First-principles data

Within HSE06, the (010) surface of La6P5S (C2/m) (6.3 Å film) (remark: doubtful: it includes the strain energy of another functional's geometry) is found to have a surface energy of 1.50 J/m2.

Within r2SCAN, the Sc2IrCoGa4 (010) surface (#38) (t_film = 10.2 Å) is found to have a surface energy of 1.74 J/m2.

Within HSEsol, the (100) surface of Pd5Sn (C2/m) (12.4 Å film) (remark: doubtful: it includes the strain energy of another functional's geometry) is found to have a surface energy of 1.66 J/m2.

the TiPt3 (100) surface (#139) (t_film = 3.9 Å) was studied in PBEsol, where its surface energy equals 2.50 J/m2.

the YRh2Zn2 (100) surface (#127) (t_film = 18.0 Å) was studied in r2SCAN-L (remark: doubtful: it includes the strain energy of another functional's geometry), where its surface energy equals 1.72 J/m2.

Within LDA, the AgHS (110) surface (#40) (t_film = 4.3 Å) (remark: doubtful: it includes the strain energy of another functional's geometry) is found to have a surface energy of 0.29 J/m2.

Within r2SCAN, the (110) surface of BaWN3 (C2/m) (14.9 Å film) is found to have a surface energy of 0.66 J/m2.

Within vdW-DF2, the Ag5Cu (010) surface (#38) (t_film = 8.4 Å) (remark: doubtful: it includes the strain energy of another functional's geometry) is found to have a surface energy of 0.61 J/m2.

Within rMS-RPBEl, the (010) surface of MgCd3HgTe5 (Cm) (9.2 Å film) (remark: doubtful: it includes the strain energy of another functional's geometry) is found to have a surface energy of 0.14 J/m2.

the Ag5F4Br (100) surface (#87) (t_film = 3.9 Å) was studied in PBEsol, where its surface energy equals 0.37 J/m2.

the NiPt (001) surface (#141) (t_film = 9.5 Å) was studied in CHGNet 0.3.0 (machine-learned potential), where its surface energy equals 1.43 J/m2.

Within PBEsol, the Mg3SSe2 (010) surface (#71) (t_film = 10.7 Å) is found to have a surface energy of 0.42 J/m2.

The (10-10) surface of NaTl2CrCl6 (P-3m1) (17.9 Å film) was studied in PBEsol, where its surface energy equals 0.08 J/m2.

Within HSE06, the VGaO3 (010) surface (#63) (t_film = 18.1 Å) (remark: not the ground state; doubtful: the cells may be in different spin or electronic states, so their differences needn't come from the stated change) is found to have a surface energy of 0.85 J/m2.

Within PBEsol, the Ag4Al3 (11-20) surface (#160) (t_film = 5.8 Å) is found to have a surface energy of 1.08 J/m2.

Within PBEsol, the NbPtGe (010) surface (#62) (t_film = 7.9 Å) is found to have a surface energy of 2.21 J/m2.

the Ni3InBi (11-20) surface (#187) (t_film = 4.3 Å) was studied in PBEsol, where its surface energy equals 0.87 J/m2.

the NbRhCuIn (110) surface (#216) (t_film = 4.4 Å) was studied in BLYP (remark: doubtful: it includes the strain energy of another functional's geometry), where its surface energy equals 0.89 J/m2.

The (100) surface of V4NiGa (Cmmm) (3.9 Å film) was studied in r2SCAN+rVV10, where its surface energy equals 2.66 J/m2.

the hcp silver (10-11) surface (t_film = 8.8 Å) was studied in SCC-DFTB (tight binding), where its surface energy equals 1.15 J/m2. As measured, Ag (Fm-3m) has a mean surface energy of 1.14 J/m².

Within HSE06, the (100) surface of IrAu2Zn5 (I4/mmm) (10.0 Å film) (remark: doubtful: it includes the strain energy of another functional's geometry) is found to have a surface energy of 1.17 J/m2.

Within PBEsol, the Co7Pt6 (10-11) surface (#166) (t_film = 8.1 Å) is found to have a surface energy of 2.16 J/m2.

Within r2SCAN, the KRh2P2 (100) surface (#139) (t_film = 5.8 Å) is found to have a surface energy of 1.15 J/m2.

the Mo3InS3 (0001) surface (#176) (t_film = 11.1 Å) was studied in r2SCAN+SOC (remark: doubtful: it includes the strain energy of another functional's geometry), where its surface energy equals 0.99 J/m2.